InAsSe (Pnma), scheme: MBD-FI, parts: layers
functional: HSE06+MBD-FI
interlayer binding energy (HSE06+MBD-FI): 17.0 meV Å⁻²

ZrSBr (Pmmn), scheme: MBD-FI, parts: layers
functional: HSE06+MBD-FI (on r2SCAN+rVV10's structures)
interlayer binding energy (HSE06+MBD-FI): 15.2 meV Å⁻²